Task: estimate the r²SCAN+U result for Br8Ce2Fr [P-1].
Answer: V_zz(Fr) 11.8 ×10²¹ V/m² and francium electric field gradient (EFG) asymmetry parameter 0.58

Task: estimate the DFT-HSE06 result for AsF6NiTl2 [P-1].
Answer: calculated smallest direct gap 2.20 eV and calculated E_g (with SOC) 1.93 eV

Task: estimate the r²SCAN+U result for BiNiO3 [R-3].
Answer: Ni quadrupolar coupling constant C_Q (absolute value) 0.242 MHz, highest zero-field quadrupole resonance frequency of the Ni nuclei 0.121 MHz, V_zz(O) -5.68 ×10²¹ V/m², oxygen electric field gradient (EFG) asymmetry parameter 0.71, O quadrupolar coupling constant C_Q (absolute value) 3.51 MHz and highest zero-field quadrupole resonance frequency of the O nuclei 0.975 MHz

Task: estimate the r²SCAN+rVV10 result for C22H30N4O2 [P-1].
Answer: occupation n_2p per C atom 2.8, band center ε_2p − E_VBM of occupied C states -5.79 eV, occupation n_1s per H atom 0.6, band center ε_1s − E_VBM of occupied H states -6.06 eV, occupation n_2p per O atom 4.6 and band center ε_2p − E_VBM of occupied O states -5.62 eV

Q: What does r²SCAN+rVV10 shifted to the HSE06 gap give for AuCdNaTe2 [Pccm]?
A: The calculated absorption onset energy minus bandgap is 0.65 eV, the absorption threshold for vertical transitions at α = 10 μm⁻¹ is 2.91 eV, the direct absorption coefficient at 589 nm is 0.059 per μm and the photovoltaic efficiency limit of a 0.5 μm film from direct optical transitions is 10.1 %.

Task: estimate the DFT-r2SCAN result for MoPt2 [Cmcm].
Answer: occupation n_4d per Mo atom 5.2, molybdenum 4d band centre (filled states only, Fermi level at zero) -3.30 eV, occupation n_5d per Pt atom 8.8 and platinum 5d band centre (filled states only, Fermi level at zero) -4.27 eV

Task: estimate the DFT-r2SCAN result for Co4IrTa [F-43m].
Answer: electronic DOS at the Fermi energy 0.87 per eV per atom

Task: estimate the DFT-r2SCAN result for Ag5In2 [Cccm].
Answer: occupation n_4d per Ag atom 9.8, silver 4d band centre (filled states only, Fermi level at zero) -5.05 eV, occupation n_5s per In atom 1.4, indium 5s band centre (filled states only, Fermi level at zero) -5.55 eV, occupation n_5p per In atom 2.4 and indium 5p band centre (filled states only, Fermi level at zero) -3.05 eV

Task: estimate the DFT-r2SCAN result for ZrZnGa [P-6m2].
Answer: position of the reflectivity dip 430 nm and reflectivity at the dip 43 %

Q: What does r²SCAN+SOC give for krauskopfite (BaSi2O4(OH)2·2H2O)?
A: The magnitude of the valence-band spin splitting is 0.00 meV, the spin-splitting coefficient α_VB is 0.00 eV Å, the conduction band spin-splitting energy is 0.00 meV and the conduction band spin splitting parameter α_c is 0.00 eV Å.

Task: estimate the DFT-r2SCAN result for Y3MgCu2 [P4/mmm].
Answer: optical dielectric constant (real part, 633 nm) -4.8 and absorptive part ε_2 of the complex permittivity for 633 nm light 11

Task: estimate the DFT-HSE06 result for C13H8BrNOS [P21].
Answer: calculated smallest direct gap 3.37 eV and calculated E_g (with SOC) 3.37 eV